{"formula": "the reaction SiH3CH3* → SiH2CH3* + H* on Si-terminated PtSi(011) (axes b < a < c) precovered with 7.6 F per nm²", "case": "1.58 nm² cell", "xc": "rev-vdW-DF2", "remark": "the layer has a lower arrangement that the search missed; the saddle has no imaginary mode on a rigid slab; the surface itself rearranges; counts from the reactant's rearranged layer; the top may be too high, as its layer is in a higher form than the reactant's; may include a further rebuilding of the surface", "Si-H distance in the transition state (breaking bond) [Å]": 2.37, "net Bader charge on the adsorbate in the transition state [e]": 0.53, "zero-point correction to the forward barrier [eV]": -0.03}
{"formula": "SiH4* + Cl* → SiH3* + HCl* at the Si-terminated (10-12) facet of NbSi2 with 9.1 Cl per nm² already preadsorbed", "case": "slab area 1.53 × 10⁻¹⁴ cm² per cell", "xc": "rev-vdW-DF2", "remark": "the layer has a lower arrangement that the search missed; the barrier may be too high, as the path starts above the reactants' lowest state; the surface itself rearranges; the layer rearranges into a higher form than its reference, and a lower one may exist; the search may have missed a lower arrangement of the layer; may include a further rebuilding of the surface", "Si-H distance in the transition state (breaking bond) [Å]": 1.99, "H-Cl distance in the transition state (forming bond) [Å]": 1.56, "magnitude of the transition state's imaginary frequency (rigid slab) [cm-1]": 839, "net Bader charge on the adsorbate in the transition state [e]": -0.20, "zero-point correction to the forward barrier [eV]": -0.08}
{"formula": "the reaction Si2H6* → SiH3SiH2* + H* on Ni/Si-terminated NiSi(111) precovered with 0.6 iPr-dad per nm²", "case": "1.54 nm² cell, iPr-dad: 1,4-diisopropyl-1,4-diazabutadiene", "xc": "rev-vdW-DF2", "Si-H distance in the transition state (breaking bond) [Å]": 1.98, "magnitude of the transition state's imaginary frequency (rigid slab) [cm-1]": 502, "net Bader charge on the adsorbate in the transition state [e]": -0.09, "zero-point correction to the forward barrier [eV]": -0.05}
{"formula": "SiH2I* dissociation to SiHI* + H* on the CoSi2(110) surface exposing both Co and Si", "xc": "rev-vdW-DF2", "Si-H distance in the transition state (breaking bond) [Å]": 2.28, "magnitude of the transition state's imaginary frequency (rigid slab) [cm-1]": 423, "net Bader charge on the adsorbate in the transition state [e]": -0.06, "zero-point correction to the forward barrier [eV]": -0.06}
{"formula": "reaction SiH3CH3* → SiH2CH3* + H* on Si-terminated IrSi(011) (axes b < a < c) precovered with 4.4 PF3 per nm²", "case": "slab area 1.57 × 10⁻¹⁴ cm² per cell", "xc": "rev-vdW-DF2", "Si-H distance in the transition state (breaking bond) [Å]": 1.59, "magnitude of the transition state's imaginary frequency (rigid slab) [cm-1]": 45, "net Bader charge on the adsorbate in the transition state [e]": 0.14, "zero-point correction to the forward barrier [eV]": 0.00}
{"formula": "SiH2OC(CH3)(CHC(CH3)(O))(ads) → SiHOC(CH3)(CHC(CH3)(O))(ads) + H(ads) on Rh(100)", "xc": "rev-vdW-DF2", "Si-H distance in the transition state (breaking bond) [Å]": 1.90, "magnitude of the transition state's imaginary frequency (rigid slab) [cm-1]": 165, "net Bader charge on the adsorbate in the transition state [e]": 0.11, "zero-point correction to the forward barrier [eV]": -0.10}
{"formula": "the reaction Si2H6* + F* → SiH3SiH2* + HF* on Si-terminated MnP-type RhSi(011) (axes b < a < c) precovered with 10.1 F per nm²", "case": "1.58 nm² cell", "xc": "rev-vdW-DF2", "remark": "the layer has a lower arrangement that the search missed; the barrier may be too high, as the path starts above the reactants' lowest state; the surface itself rearranges; the layer rearranges into a lower form than its reference; may include a further rebuilding of the surface; a lower path, on which other bonds change too, may exist", "Si-H distance in the transition state (breaking bond) [Å]": 2.20, "H-F distance in the transition state (forming bond) [Å]": 1.14, "magnitude of the transition state's imaginary frequency (rigid slab) [cm-1]": 512, "net Bader charge on the adsorbate in the transition state [e]": 0.01, "zero-point correction to the forward barrier [eV]": -0.09}
{"formula": "reaction SiH2Cl2* → SiHCl2* + H* on Ni-terminated δ-Ni2Si(100) (axes b < a < c) precovered with 2.9 CH2CHCH2 per nm²", "case": "slab area 1.05 × 10⁻¹⁴ cm² per cell", "xc": "rev-vdW-DF2", "remark": "the layer rearranges into a higher form than its reference, and a lower one may exist", "Si-H distance in the transition state (breaking bond) [Å]": 1.95, "magnitude of the transition state's imaginary frequency (rigid slab) [cm-1]": 177, "net Bader charge on the adsorbate in the transition state [e]": -0.19, "zero-point correction to the forward barrier [eV]": -0.04}